[r²SCAN] interstitial O solute at the (101) twin grain boundary in C54-type TiSi2, 1.24 solute atoms per nm², with a the shortest axis and c the longest: minimum O-Si distance = 1.67 Å, Q_Bader of solute O = -1.75 e, expansion normal to the boundary relative to the clean boundary = 0.09 Å